* Sc2FeRuCo4C2 (I4/mmm): SOGGA magnetic moment per atom 0.20 μB per atom
* Co2NiPd (P21/m): HSE06 hybrid DFT magnetic moment per atom 1.34 μB per atom